{"compound": "Pd2Si", "space_group": "P-62m", "system": "dissolved Nb, chemical potentials bounded by the elemental phases or spontaneous vacancy formation, competing compounds not considered", "method": "PBEsol on r2SCAN geometries", "remark": "the same calculation in r2SCAN missed its lab check", "equilibrium Ea for Pd-vacancy-assisted diffusion from the ground-state site, Pd-rich [eV]": 4.45, "Si-rich equilibrium activation enthalpy of diffusion via V_Pd, with its most stable site as the zero of energy [eV]": 2.32}